Computed values

| Compound | Space group | System | Theory | Remark | Result |
|---|---|---|---|---|---|
| W3Mo2 | No. 69 | (010) surface, 6.7 Å thick | PW91 | - | E_vac − EF 4.85 eV |
| cubic Laves phase ScIr2 | - | Ti substituting for Sc (TiSc), 1 in every 8 substituted | PBE | - | DOS near EF (about ±0.4 eV) 0.819 states/eV per atom |
| 4H-ZnS | - | neutral vacant Zn site (VZn) (site 2 of 2), 32-atom supercell, Zn-rich conditions | revPBE | doubtful: it includes the strain energy of another functional's geometry | formation energy 3.86 eV |
| Hf2Zr3C2N3 | No. 71 | (010) surface, 6.8 Å thick | PBE | - | DOS near EF (about ±0.2 eV) 0.238 states/eV per atom |
| CdSnTe3 | No. 160 | (11-20) surface, 4.4 Å thick | r2SCAN | - | electron affinity 3.94 eV |
| Be10HfZr | No. 191 | - | PBEsol | - | DOS near EF (about ±0.4 eV) 0.247 states/eV per atom |
| HfSnSe2Te2 | No. 6 | ultrathin sheet, number of layers: 2 | PBE+D3(BJ) | - | cleaving energy 0.37 J m⁻² |
| Co3O4 | No. 141 | In substituting for Co (InCo) (6-fold site), 1 in every 12 substituted | SCAN | - | largest atomic spin magnetic moment 2.574 Bohr magnetons |